Calculated properties

Formula  Symmetry  Case  Theory  Defect formation energy [eV]
Zr5MnSb3  P-62m  neutral V(Zr) defect, 3g site at (0.71, 0, 0.5), under Zr-rich conditions  r2SCAN meta-GGA  1.1
L12 CoPt3  -  neutral V(Co) defect, under cobalt-rich conditions  r2SCAN meta-GGA  1.0
BaAgP3O9  P212121  neutral V(O) defect, Wyckoff 4a, (x, y, z) = (0.16, 0.06, 0.18), O-rich chemical potentials  r2SCAN meta-GGA  3.9
PbS2  I4/mcm  neutral S vacancy, S-rich  r2SCAN meta-GGA  0.5
Y3ScO6  R-3  neutral V(Sc) defect, Wyckoff 3a, (x, y, z) = (0, 0, 0), Sc-rich chemical potentials  r2SCAN meta-GGA  14.2
Ti3GaC2  P63/mmc  neutral Ga vacancy, Ga-rich  r2SCAN meta-GGA  2.7
Te2SO7  Pmn21  neutral S vacancy, S-rich  r2SCAN+rVV10  7.2
Mg2Si  Fm-3m  neutral Si vacancy, Si-rich  r2SCAN meta-GGA  2.6